Simulation summary

Within DFT-r2SCAN, Na2Pb3ZrS6 (sodium lead zirconium sulfide) (C2/m) is found to have an E_g (r2SCAN, no SOC) of 1.59 eV. Within DFT-r2SCAN, Cs2Hg(NO3)2 (C2/m) is found to have an E_g (r2SCAN, no SOC) of 3.44 eV. Within DFT-r2SCAN, Ca3Ag2F8 (calcium silver fluoride) (P2/m) is found to have an E_g (r2SCAN, no SOC) of 2.65 eV. RaPb2BrF5 (P4/nmm) was studied in DFT-r2SCAN, where its E_g (r2SCAN, no SOC) equals 3.72 eV. Na2CdPdCl6 (sodium cadmium palladium chloride) (P1) was studied in DFT-r2SCAN, where its E_g (r2SCAN, no SOC) equals 1.40 eV. NH4Sn(SO4)F (P21/c) was studied in DFT-r2SCAN, where its E_g (r2SCAN, no SOC) equals 4.52 eV. Within DFT-r2SCAN, SrZr4(PO4)6 (R-3) is found to have an E_g (r2SCAN, no SOC) of 5.21 eV. C31H41ClCuN5O (P1) was studied in DFT-r2SCAN, where its E_g (r2SCAN, no SOC) equals 1.83 eV. C14H20ClIrN2S (P-1) was studied in DFT-r2SCAN, where its E_g (r2SCAN, no SOC) equals 2.14 eV. Within DFT-r2SCAN, CsGe2Cl5 (I4/mcm) is found to have an E_g (r2SCAN, no SOC) of 2.97 eV. Within DFT-r2SCAN, Sr5N2S2 (C2/m) is found to have an E_g (r2SCAN, no SOC) of 1.14 eV. Within DFT-r2SCAN, Li5BiSi2O8 (C2) is found to have an E_g (r2SCAN, no SOC) of 3.14 eV. K2NaScF6 (potassium sodium scandium fluoride) (I4/m) was studied in DFT-r2SCAN, where its E_g (r2SCAN, no SOC) equals 7.91 eV. TlCdSeCl (P3m1) was studied in DFT-r2SCAN, where its E_g (r2SCAN, no SOC) equals 1.95 eV. BaGa4Se7 (barium gallium selenide) (Pmn21) was studied in DFT-r2SCAN, where its E_g (r2SCAN, no SOC) equals 2.22 eV. Experimentally, BaGa4Se7 (phase not stated) has a band gap of 2.73 eV (direct). Within DFT-r2SCAN, CsKCuAs (P21/m) is found to have an E_g (r2SCAN, no SOC) of 0.97 eV. Within DFT-r2SCAN, Na3Y3HfSe8 (sodium yttrium hafnium selenide) (R-3m) is found to have an E_g (r2SCAN, no SOC) of 1.87 eV. Within DFT-r2SCAN, C4H6O3 (P21/c) is found to have an E_g (r2SCAN, no SOC) of 6.53 eV. Within DFT-r2SCAN, KInF3 (potassium indium fluoride) (C2/m) is found to have an E_g (r2SCAN, no SOC) of 3.19 eV. Within DFT-r2SCAN, Ti3Sn2O10 (titanium tin oxide) (Cmm2) is found to have an E_g (r2SCAN, no SOC) of 2.20 eV. Within DFT-r2SCAN, K3Na2TcO6 (C2/m) is found to have an E_g (r2SCAN, no SOC) of 1.79 eV. BiPaSi2O8 (I-4m2) was studied in DFT-r2SCAN, where its E_g (r2SCAN, no SOC) equals 2.41 eV. Within DFT-r2SCAN, Cs2NaTlI4 (cesium sodium thallium iodide) (P2/m) is found to have an E_g (r2SCAN, no SOC) of 3.65 eV. Within DFT-r2SCAN, C14H14Cu2I2N4 (C2/c) is found to have an E_g (r2SCAN, no SOC) of 1.06 eV.